DFT results

Compound & Symmetry & Case & Method & Substitution energy [eV] \\
\hline
Y$_2$Cu$_3$Zn$_4$Al & P$\bar{4}$m2 & Ga-for-Al substitution, site fraction 1/4 & PET-OMAD-S (machine-learned potential) & -0.07 \\
Ca$_2$Zn$_7$In & C222 & Cd-for-Zn substitution (site 3 of 5), site fraction 1/21 & r2SCAN & -0.02 \\
NbIn & I4/mmm & Pb-for-In substitution, site fraction 1/12 & r2SCAN & 0.39 \\
TaVMo$_6$ & P4/mmm & Nb-for-Ta substitution, site fraction 1/4 & r2SCAN+SOC & 0.15 \\